First-principles data

anti-rutile Ti$_2$N, +1.2% (100) biaxial strain | HSE06 | energy relative to the unstrained cell: 3.997 meV/atom | mean in-plane stress, positive in tension: 4.364 GPa
Cs$_2$ScBr$_5$ (P4/mmm) | PET-OMAD-S (machine-learned potential) | volume: 38.8 Å³/atom
Ba$_4$SbTe$_2$I (I4/mmm) | mBEEF | mean electron effective mass: 0.40 m_e
NpTeO$_5$, freestanding sheet | SOGGA | formation energy: -1.94 eV/atom